Calculated properties

compound & symmetry & case & method & remark & result \\
\hline
Zn2Ge2As3P & C2 & Sb on Ge's site & r²SCAN with HSE06 band edges & - & no. of unpaired electrons for defect charge +1 0.00; no. of unpaired electrons for defect charge 0 1 \\
PaH2Cl2 & R-3m & - & r²SCAN+rVV10 & - & unsigned on-site spin magnetic moment (Pa, w/ SOC) 0.65 μB; total spin magnetic moment with spin-orbit coupling 0.98 μB per formula unit \\
AlCrSbO6 (1 0 0) & P42nm & 3 O termination above AlCrSb & r²SCAN+U & - & surface energy per unit area 1.4 J/m² \\
BiMgVO5 (1 0 -2) & P21/c & O termination above BiO, O, V, Mg and O, from the bulk band edges & HSE06 & - & conduction band minimum below the vacuum level 3.4 eV \\
lithium antimony hexafluoride & R-3 & Li self-interstitial & r²SCAN with HSE06 band edges & further charges may be stable & transition level ε(0/+1) measured from the VBM 6.47 eV; transition level ε(0/+1) measured down from the CBM 1.29 eV \\
chalcopyrite BeSiAs2 & - & As self-interstitial & r²SCAN with HSE06 band edges & further charges may be stable & zero-phonon transition energy for hole capture by the q = -1 defect 0.89 eV; Franck–Condon relaxation energy on hole trapping by the -1 charge state 0.16 eV; average phonon energy for hole capture in charge state -1 40 meV; lower-bound Huang-Rhys factor for capture of a hole by the defect with charge -1 4.1; classical hole capture barrier from the configuration coordinate diagram (initial charge -1) 0.79 eV; peak photon energy emitted if hole capture by the -1 charge state is radiative 0.72 eV \\
Sr7Hf(BO3)6 & R-3 & Si on B's site, in the growth that favours it most & r²SCAN with HSE06 band edges & - & formation energy (charge +1, Fermi level at VBM) -2.64 eV; formation energy (charge 0, Fermi level at VBM) 2.40 eV; formation energy (charge -1, Fermi level at VBM) 6.55 eV \\
cubic tripotassium antimonide & Fm-3m & Sr replacing K, Wyckoff site 8c, atomic coordinates 0.25, 0.25, 0.25 & HSE06 & - & transition level ε(0/+1) measured from the VBM 1.46 eV; transition level ε(0/+1) measured down from the CBM 0.01 eV \\
La2ZnIrO6 & P21/c & (010) surface, ending in half a plane of O over half a plane of O, La, O, ZnIr, O, La, 2 O, 2 O and La, from the bulk band edges & HSE06 & - & conduction band minimum below the vacuum level 3.5 eV \\
MgIrGa2 & P21/c & Mg migration by the vacancy mechanism, path: the easiest & r²SCAN on a learned potential's paths & - & diffusion energy barrier 1.92 eV \\
1T-ZrS2 & P-3m1 & interstitial S & HSE06 & - & transition level ε(0/+2) measured from the VBM 0.48 eV; transition level ε(0/+2) measured down from the CBM 1.19 eV \\
CaPd2As2 (0 0 1) & I4/mmm & Ca termination above As & r²SCAN & - & E_vac − EF 2.4 eV \\